DFT results

When monoclinic AgCoF₄ (silver cobalt fluoride) [C2/m] is calculated with r²SCAN+U, the electron density of states mass is 35 m_e, the effective density of conduction states at 300 K is 5.1e+21 per cm³, the distance to the next conduction band of its spin is 0.00 eV, the hole mass is 4.6 m_e, the hole density of states mass is 8.9 m_e and the effective density of valence states at 300 K is 6.7e+20 per cm³.

When rhombohedral CdThBr₆ (cadmium thorium bromide) [R3̄] is calculated with r²SCAN+rVV10, the electron density of states mass is 3.3 m_e, the effective density of conduction states at 300 K is 1.5e+20 per cm³, the distance to the next conduction band is 0.64 eV, the hole mass is 3.9 m_e, the hole density of states mass is 13 m_e and the effective density of valence states at 300 K is 1.2e+21 per cm³.

We ran r²SCAN+U on tetragonal CoTiNbO₆ (cobalt titanium niobium oxide) [P4₂nm] and found that its electron density of states mass is 1.0 m_e, its effective density of conduction states at 300 K is 2.5e+19 per cm³, its distance to the next conduction band is 0.44 eV, its hole mass is 1.9 m_e, its hole density of states mass is 1.9 m_e and its effective density of valence states at 300 K is 6.8e+19 per cm³.

When orthorhombic Rb₃RuH₇ (rubidium ruthenium hydride) [Fmm2] is calculated with DFT (r2SCAN), the electron density of states mass is 1.1 m_e, the effective density of conduction states at 300 K is 3e+19 per cm³, the distance to the next conduction band is 0.13 eV, the hole mass is 38 m_e, the hole density of states mass is 40 m_e and the effective density of valence states at 300 K is 6.4e+21 per cm³.

We ran DFT (r2SCAN) on SrZn2Ti2O7 [Imm2] and found that its electron density of states mass is 7.5 m_e, its effective density of conduction states at 300 K is 5.2e+20 per cm³, its distance to the next conduction band is 0.52 eV, its hole mass is 4.9 m_e, its hole density of states mass is 9.8 m_e and its effective density of valence states at 300 K is 7.7e+20 per cm³.

When hexagonal LiClO₄·3H₂O [P6₃mc] is calculated with r²SCAN+rVV10, the electron density of states mass is 0.58 m_e, the effective density of conduction states at 300 K is 1.1e+19 per cm³, the distance to the next conduction band is 1.48 eV, the hole mass is 15 m_e, the hole density of states mass is 17 m_e and the effective density of valence states at 300 K is 1.7e+21 per cm³.

When tetragonal Ba₅Ho₈Mn₄O₂₁ (barium holmium manganese oxide) [I4/m] is calculated with r²SCAN+U, the electron density of states mass is 4.7 m_e, the effective density of conduction states at 300 K is 2.6e+20 per cm³, the distance to the next conduction band of its spin is 0.24 eV, the hole mass is 28 m_e, the hole density of states mass is 17 m_e and the effective density of valence states at 300 K is 1.7e+21 per cm³.

When zinc-blende InP [F-43m] is calculated with r²SCAN+rVV10, the electron density of states mass is 0.080 m_e, the effective density of conduction states at 300 K is 5.7e+17 per cm³, the distance to the next conduction band is 3.20 eV, the hole mass is 0.47 m_e, the hole density of states mass is 1.5 m_e and the effective density of valence states at 300 K is 4.5e+19 per cm³. In experiments on it, the hole mass is 0.56 m_e (300 K).

When triclinic C₁₂H₇Cl₃ [P1̄] is calculated with r²SCAN+rVV10, the electron density of states mass is 3.6 m_e, the effective density of conduction states at 300 K is 1.7e+20 per cm³, the distance to the next conduction band is 0.06 eV, the hole mass is 3.5 m_e, the hole density of states mass is 4.2 m_e and the effective density of valence states at 300 K is 2.2e+20 per cm³.

We ran DFT (r2SCAN) on Ra2Cu2O3 [C2/m] and found that its electron density of states mass is 0.85 m_e, its effective density of conduction states at 300 K is 2e+19 per cm³, its distance to the next conduction band is 1.00 eV, its hole mass is 6.4 m_e, its hole density of states mass is 16 m_e and its effective density of valence states at 300 K is 1.6e+21 per cm³.

We ran DFT (r2SCAN) on orthorhombic TlCuZrSe₃ (thallium copper zirconium selenide) [Cmcm] and found that its electron density of states mass is 1.2 m_e, its effective density of conduction states at 300 K is 3.3e+19 per cm³, its distance to the next conduction band is 0.00 eV, its hole mass is 0.51 m_e, its hole density of states mass is 1.2 m_e and its effective density of valence states at 300 K is 3.2e+19 per cm³.

When rhombohedral FeIn(BO₃)₂ [R3̄] is calculated with r²SCAN+U, the electron density of states mass is 18 m_e, the effective density of conduction states at 300 K is 1.9e+21 per cm³, the distance to the next conduction band of its spin is 0.00 eV, the hole mass is 2.0 m_e, the hole density of states mass is 2.5 m_e and the effective density of valence states at 300 K is 1e+20 per cm³.

When triclinic TlFeCl₅ (thallium iron chloride) [P1̄] is calculated with r²SCAN+U+rVV10, the electron density of states mass is 3.0 m_e, the effective density of conduction states at 300 K is 1.3e+20 per cm³, the distance to the next conduction band of its spin is 0.29 eV, the hole mass is 3.7 m_e, the hole density of states mass is 3.2 m_e and the effective density of valence states at 300 K is 1.5e+20 per cm³.

When Ba2MnP2 [Ibam] is calculated with r²SCAN+rVV10, the electron density of states mass is 0.53 m_e, the effective density of conduction states at 300 K is 9.7e+18 per cm³, the distance to the next conduction band of its spin is 0.16 eV, the hole mass is 1.7 m_e, the hole density of states mass is 4.2 m_e and the effective density of valence states at 300 K is 2.1e+20 per cm³.

We ran r²SCAN+rVV10 on monoclinic C₅H₈O₄ [C2/c] and found that its electron density of states mass is 12 m_e, its effective density of conduction states at 300 K is 1e+21 per cm³, its distance to the next conduction band is 0.04 eV, its hole mass is 2.6 m_e, its hole density of states mass is 7.8 m_e and its effective density of valence states at 300 K is 5.5e+20 per cm³.

We ran r²SCAN+rVV10 on monoclinic C₅H₃BrOS [P2₁/c] and found that its electron density of states mass is 5.6 m_e, its effective density of conduction states at 300 K is 3.3e+20 per cm³, its distance to the next conduction band is 0.00 eV, its hole mass is 3.8 m_e, its hole density of states mass is 6.1 m_e and its effective density of valence states at 300 K is 3.8e+20 per cm³.

We ran r²SCAN+rVV10 on orthorhombic ordered Hg₀.₅Zn₀.₅Se [Pmn2₁] and found that its electron density of states mass is 0.050 m_e, its effective density of conduction states at 300 K is 2.8e+17 per cm³, its distance to the next conduction band is 2.13 eV, its hole mass is 0.49 m_e, its hole density of states mass is 1.2 m_e and its effective density of valence states at 300 K is 3.3e+19 per cm³.

When orthorhombic Li₅NiF₈ (lithium nickel fluoride) [Cmmm] is calculated with r²SCAN+U, the electron density of states mass is 5.8 m_e, the effective density of conduction states at 300 K is 3.5e+20 per cm³, the distance to the conduction bottom of the other spin is 1.49 eV, the hole mass is 25 m_e, the hole density of states mass is 15 m_e and the effective density of valence states at 300 K is 1.5e+21 per cm³.

When gasparite-(La) (LaAsO₄) is calculated with DFT (r2SCAN), the electron density of states mass is 0.57 m_e, the effective density of conduction states at 300 K is 1.1e+19 per cm³, the distance to the next conduction band is 0.29 eV, the hole mass is 4.0 m_e, the hole density of states mass is 4.1 m_e and the effective density of valence states at 300 K is 2.1e+20 per cm³.

When trigonal CaSb₄Te₇ [P3̄m1] is calculated with r²SCAN+rVV10, the electron density of states mass is 0.41 m_e, the effective density of conduction states at 300 K is 6.6e+18 per cm³, the distance to the next conduction band is 0.05 eV, the hole mass is 0.22 m_e, the hole density of states mass is 0.20 m_e and the effective density of valence states at 300 K is 2.3e+18 per cm³.

When hexagonal La(OH)₃ [P6₃/m] is calculated with DFT (r2SCAN), the electron density of states mass is 0.63 m_e, the effective density of conduction states at 300 K is 1.3e+19 per cm³, the distance to the next conduction band is 1.14 eV, the hole mass is 1.3 m_e, the hole density of states mass is 1.4 m_e and the effective density of valence states at 300 K is 4.3e+19 per cm³.

When orthorhombic CsReCl₄ (cesium rhenium chloride) [Ama2] is calculated with r²SCAN+rVV10, the electron density of states mass is 10 m_e, the effective density of conduction states at 300 K is 8.1e+20 per cm³, the distance to the next conduction band is 0.00 eV, the hole density of states mass is 15 m_e, the effective density of valence states at 300 K is 1.5e+21 per cm³ and the distance to the next valence band is 0.00 eV.

We ran r²SCAN+rVV10 on RbNbH2Cl8 [P-1] and found that its electron density of states mass is 6.4 m_e, its effective density of conduction states at 300 K is 4.1e+20 per cm³, its distance to the next conduction band is 0.02 eV, its hole mass is 4.8 m_e, its hole density of states mass is 9.0 m_e and its effective density of valence states at 300 K is 6.7e+20 per cm³.

We ran r²SCAN+rVV10 on orthorhombic Ba₂BiScS₅ (barium bismuth scandium sulfide) [Cmc2₁] and found that its electron density of states mass is 2.4 m_e, its effective density of conduction states at 300 K is 9.5e+19 per cm³, its distance to the next conduction band is 0.18 eV, its hole mass is 0.74 m_e, its hole density of states mass is 1.6 m_e and its effective density of valence states at 300 K is 5e+19 per cm³.

When monoclinic C₁₆H₈F₆O₂ [P2₁/c] is calculated with r²SCAN+rVV10, the electron density of states mass is 6.0 m_e, the effective density of conduction states at 300 K is 3.7e+20 per cm³, the distance to the next conduction band is 0.00 eV, the hole mass is 3.0 m_e, the hole density of states mass is 8.4 m_e and the effective density of valence states at 300 K is 6.1e+20 per cm³.

When monoclinic CH₈BLiN₂O [C2/c] is calculated with r²SCAN+rVV10, the electron density of states mass is 3.5 m_e, the effective density of conduction states at 300 K is 1.6e+20 per cm³, the distance to the next conduction band is 0.00 eV, the hole mass is 14 m_e, the hole density of states mass is 15 m_e and the effective density of valence states at 300 K is 1.4e+21 per cm³.

We ran r²SCAN+U+rVV10 on Na6VI8 [Fm-3m] and found that its electron density of states mass is 2.5 m_e, its effective density of conduction states at 300 K is 1e+20 per cm³, its distance to the next conduction band of its spin is 0.06 eV, its hole mass is 20 m_e, its hole density of states mass is 13 m_e and its effective density of valence states at 300 K is 1.2e+21 per cm³.

When LaYCu2O4 [P-3m1] is calculated with DFT (r2SCAN), the electron density of states mass is 2.4 m_e, the effective density of conduction states at 300 K is 9.2e+19 per cm³, the distance to the next conduction band is 0.42 eV, the hole mass is 4.1 m_e, the hole density of states mass is 12 m_e and the effective density of valence states at 300 K is 1e+21 per cm³.

When Ga2PoS4 [I4/m] is calculated with DFT (r2SCAN), the electron density of states mass is 1.1 m_e, the effective density of conduction states at 300 K is 2.8e+19 per cm³, the distance to the next conduction band is 0.42 eV, the hole mass is 1.2 m_e, the hole density of states mass is 1.8 m_e and the effective density of valence states at 300 K is 5.9e+19 per cm³.

When monoclinic K₂NpO₂Br₄ [C2/m] is calculated with r²SCAN+rVV10, the electron density of states mass is 29 m_e, the effective density of conduction states at 300 K is 3.9e+21 per cm³, the distance to the next conduction band of its spin is 0.00 eV, the hole density of states mass is 27 m_e, the effective density of valence states at 300 K is 3.4e+21 per cm³ and the distance to the next valence band of its spin is 0.47 eV.

We ran r²SCAN+rVV10 on cubic Rb₆CdBr₈ (rubidium cadmium bromide) [Fm3̄m] and found that its electron density of states mass is 0.51 m_e, its effective density of conduction states at 300 K is 9.2e+18 per cm³, its distance to the next conduction band is 1.70 eV, its hole mass is 21 m_e, its hole density of states mass is 17 m_e and its effective density of valence states at 300 K is 1.7e+21 per cm³.

We ran r²SCAN+rVV10 on orthorhombic Ba₂LaInS₅ (barium lanthanum indium sulfide) [Cmc2₁] and found that its electron density of states mass is 0.37 m_e, its effective density of conduction states at 300 K is 5.7e+18 per cm³, its distance to the next conduction band is 0.52 eV, its hole mass is 1.5 m_e, its hole density of states mass is 2.2 m_e and its effective density of valence states at 300 K is 8.2e+19 per cm³.